DFT results

At the PBEsol level, SnCs₂Br₅Cl (I4mm, tetragonal) shows a transverse elastic wave velocity in the polycrystal of 1.189 km s⁻¹ and an elastic Debye temperature θD of 120.9 K.